DFT-PBEsol gives BeZnCdTe3 (Cc) a lowest q = 0 optical phonon frequency ν_opt (minus sign if imaginary) of 40.04 cm-1. DFT (LDA) gives orthorhombic Ti-Zn-Al compound Ti₃Zn₂Al (No. 65) a DOS near EF (about ±0.2 eV) of 1.001 states/eV per atom.